Computed values

At the ωB97M-V/C-PCM//B3LYP-D4 level, the aqueous reaction HF + Si(OH)(OSiH3)2(NHSiH3) → SiH3(OH) + SiF(OH)(OSiH3)(NHSiH3) (undissociated molecules at 1 mol/L in pure water, no explicit solvent) (remark: checked against only a few measurements) shows a ΔrG(25 °C) of -26.9 kJ mol⁻¹.
According to ωB97M-V/C-PCM//B3LYP-D4, the transformation of HF plus Si(OH)(GeH3)(SiH3)2 into SiF(OH)(SiH3)2 plus GeH4 under aqueous conditions (undissociated molecules at 1 mol/L in pure water, no explicit solvent) (remark: checked against only a few measurements) has a ΔrG(25 °C) of -118.3 kJ mol⁻¹.
At the DLPNO-CCSD(T)/CBS//B3LYP-D4 plus ωB97M-V/SMD solvation level, the solution-phase reaction CH3COOH + Si(OH)(NH2)2(NHSiH3) → Si(OH)(NH2)2(OC(O)(CH3)) + SiH3(NH2) (solvent: water) (undissociated molecules at 1 mol/L in pure water, no explicit solvent) (remark: checked against only a few measurements) shows a ΔrG(25 °C) of -23.1 kJ mol⁻¹.
At the DLPNO-CCSD(T)/CBS//B3LYP-D4 plus ωB97M-V/SMD solvation level, the transformation of H2O plus Si(OH)3(AsH2) into Si(OH)4 plus AsH3 under aqueous conditions (undissociated molecules at 1 mol/L in pure water, no explicit solvent) (remark: checked against only a few measurements) shows a ΔrG(25 °C) of -90.2 kJ mol⁻¹.
According to PBE0-D3(BJ)/SMD//B3LYP-D4, the transformation of Si(CH3)(OSiH3)3 plus HCl into SiCl(CH3)(OSiH3)2 plus SiH3(OH) under aqueous conditions (undissociated molecules at 1 mol/L in pure water, no explicit solvent) (remark: checked against only a few measurements) has a ΔrG(25 °C) of 4.9 kJ mol⁻¹.
According to ωB97M-V/SMD//B3LYP-D4, the aqueous reaction Si(CH3)(OSiH3)3 + NH2OH → CH4 + Si(ONH2)(OSiH3)3 (undissociated molecules at 1 mol/L in pure water, no explicit solvent) (remark: checked against only a few measurements) has a ΔrG(25 °C) of -83.4 kJ mol⁻¹ and an electronic reaction energy ΔE of -90.2 kJ mol⁻¹.
At the DLPNO-CCSD(T)/CBS//B3LYP-D4 plus ωB97M-V/SMD solvation level, the aqueous reaction HF + H16Si10 (SMILES [SiH2]1[SiH]2[SiH2][SiH]3[SiH2][SiH]1[SiH2][SiH]([SiH2]2)[SiH2]3) → H17FSi10 (SMILES F[SiH]1[SiH2][SiH]2[SiH2][SiH]([SiH3])[SiH2][SiH]([SiH2]1)[SiH2]2) (undissociated molecules at 1 mol/L in pure water, no explicit solvent) (remark: checked against only a few measurements; the continuum hydrates HF too weakly) shows a ΔrG(25 °C) of -46.2 kJ mol⁻¹.
At the ωB97M-V/SMD//B3LYP-D4 level, the aqueous-phase reaction between H2O and Si(OH)3(OSiF2(OH)) producing SiF2(OH)2 and Si(OH)4 (undissociated molecules at 1 mol/L in pure water, no explicit solvent) (remark: checked against only a few measurements) shows a ΔrG(25 °C) of -2.6 kJ mol⁻¹ and an electronic reaction energy ΔE of 17.3 kJ mol⁻¹.
At the ωB97M-V/C-PCM//B3LYP-D4 level, the aqueous reaction HF + Si(NH2)(NHSiH3)3 → SiF(NHSiH3)3 + NH3 (undissociated molecules at 1 mol/L in pure water, no explicit solvent) (remark: checked against only a few measurements) shows a ΔrG(25 °C) of -92.6 kJ mol⁻¹.
At the ωB97M-V/C-PCM//B3LYP-D4 level, the aqueous reaction HF + Sn(OH)3(OSnF(OH)2) → SnF2(OH)2 + Sn(OH)4 (undissociated molecules at 1 mol/L in pure water, no explicit solvent) (remark: checked against only a few measurements) shows a ΔrG(25 °C) of -19.9 kJ mol⁻¹.
According to PBE0-D3(BJ)/SMD//B3LYP-D4, the aqueous reaction H2O + Si(OH)3(C(SiH3)3) → Si(OH)4 + SiH3(CH(SiH3)2) (undissociated molecules at 1 mol/L in pure water, no explicit solvent) (remark: checked against only a few measurements) has a ΔrG(25 °C) of -81.5 kJ mol⁻¹.
At the PBE0-D3(BJ)/SMD//B3LYP-D4 level, the aqueous reaction CH3COOH + Al(OH)2(NHAl(OH)2(H2O))(H2O) → Al(OH)2(OC(O)(CH3))(H2O) + Al(OH)2(NH2)(H2O) (undissociated molecules at 1 mol/L in pure water, no explicit solvent) (remark: checked against only a few measurements) shows a ΔrG(25 °C) of -40.1 kJ mol⁻¹.
At the ωB97M-V/C-PCM//B3LYP-D4 level, the aqueous reaction CH3C(O)OOH + SiH(GeH3)3 → CH3COOH + Si(OH)(GeH3)3 (undissociated molecules at 1 mol/L in pure water, no explicit solvent) (remark: checked against only a few measurements) shows a ΔrG(25 °C) of -395.9 kJ mol⁻¹.
According to LC-ωPBE-D3(BJ)/SMD//B3LYP-D4, the reaction of H3PO4 with Ge(OH)4 in aqueous solution to form H2O and P(O)(OH)2(OGe(OH)3) (undissociated molecules at 1 mol/L in pure water, no explicit solvent) (remark: checked against only a few measurements) has a ΔrG(25 °C) of 5.2 kJ mol⁻¹.
At the PBE0-D3(BJ)/SMD//B3LYP-D4 level, the transformation of CH3C(O)OOH plus GeH2(GeH3)2 into CH3COOH plus GeH(OH)(GeH3)2 under aqueous conditions (undissociated molecules at 1 mol/L in pure water, no explicit solvent) (remark: checked against only a few measurements) shows a ΔrG(25 °C) of -347.7 kJ mol⁻¹.
According to PBE0-D3(BJ)/SMD//B3LYP-D4, the aqueous reaction Br2 + In(OH)2(PH2)(H2O) → PH2Br + InBr(OH)2(H2O) (undissociated molecules at 1 mol/L in pure water, no explicit solvent) (remark: checked against only a few measurements) has a ΔrG(25 °C) of -189.8 kJ mol⁻¹.
At the PBE0-D3(BJ)/SMD//B3LYP-D4 level, H3PO4 + Si(OH)3(OHf(OH)3) → Si(OH)3(OP(O)(OH)2) + Hf(OH)4 (aqueous phase) (undissociated molecules at 1 mol/L in pure water, no explicit solvent) (remark: checked against only a few measurements) shows a ΔrG(25 °C) of 22.4 kJ mol⁻¹.
According to r²SCAN-D4/SMD//B3LYP-D4, the aqueous-phase reaction between H2O and Si(OH)3(OHf(OH)3) producing Si(OH)4 and Hf(OH)4 (undissociated molecules at 1 mol/L in pure water, no explicit solvent) (remark: checked against only a few measurements) has a ΔrG(25 °C) of 13.2 kJ mol⁻¹.
At the r²SCAN-D4/SMD//B3LYP-D4 level, the transformation of H3PO4 plus Si(OH)3(OBF2) into P(O)(OH)2(OBF2) plus Si(OH)4 under aqueous conditions (undissociated molecules at 1 mol/L in pure water, no explicit solvent) (remark: checked against only a few measurements) shows a ΔrG(25 °C) of 18.2 kJ mol⁻¹.
According to PBE0-D3(BJ)/SMD//B3LYP-D4, the transformation of HCl plus Ge(OH)2(OGeH3)2 into GeH3(OH) plus GeCl(OH)2(OGeH3) under aqueous conditions (undissociated molecules at 1 mol/L in pure water, no explicit solvent) (remark: checked against only a few measurements) has a ΔrG(25 °C) of -36.1 kJ mol⁻¹.
At the PBE0-D3(BJ)/SMD//B3LYP-D4 level, the solution-phase reaction H3PO4 + SiH(OH)(SiH3)2 → P(O)(OH)2(OSiH(OH)(SiH3)) + SiH4 (solvent: water) (undissociated molecules at 1 mol/L in pure water, no explicit solvent) (remark: checked against only a few measurements) shows a ΔrG(25 °C) of -83.9 kJ mol⁻¹.
According to ωB97M-V/SMD//B3LYP-D4, the aqueous-phase reaction between HCl and Ti(OH)3(OTiF(OH)2) producing TiFCl(OH)2 and Ti(OH)4 (undissociated molecules at 1 mol/L in pure water, no explicit solvent) (remark: checked against only a few measurements) has a ΔrG(25 °C) of -16.5 kJ mol⁻¹ and an electronic reaction energy ΔE of -0.6 kJ mol⁻¹.
According to ωB97M-V/SMD//B3LYP-D4, the aqueous reaction HF + SiBr(SiH3)3 → HBr + SiF(SiH3)3 (undissociated molecules at 1 mol/L in pure water, no explicit solvent) (remark: checked against only a few measurements; the continuum hydrates HF too weakly) has a ΔrG(25 °C) of -4.9 kJ mol⁻¹ and an electronic reaction energy ΔE of 3.7 kJ mol⁻¹.
According to DLPNO-CCSD(T)/CBS//B3LYP-D4 plus ωB97M-V/SMD solvation, the transformation of HF plus Si(OH)4 into H2O plus SiF(OH)3 under aqueous conditions (undissociated molecules at 1 mol/L in pure water, no explicit solvent) (remark: checked against only a few measurements; the continuum hydrates HF too weakly) has a ΔrG(25 °C) of -35.1 kJ mol⁻¹.